Computed values

Nb1 S2 Se4 Te2 W3 [P3m1, no. 156] by rev-vdW-DF2 => V/N 21.3 Å³ per atom
Fe1 K1 O3 [Pm-3m, no. 221], on the lattice of KOsO3 by PBEsol => maximum local spin moment 2.690 μB, νH 0.205, vL (polycrystal) 7.092 km s⁻¹, polycrystalline transverse sound velocity 4.320 km s⁻¹, Debye temperature ΘD from the average sound velocity 627.7 K
Ag1 Ga1 Te2 [I-42d, no. 122], -0.5% uniaxial strain along [110] by PBEsol (remark: doubtful: the gap is so narrow that the bands may be inverted) => me* 0.03 mₑ
Ca3ZnO [Pm-3m] by AM05 => heat of formation -1.23 eV per atom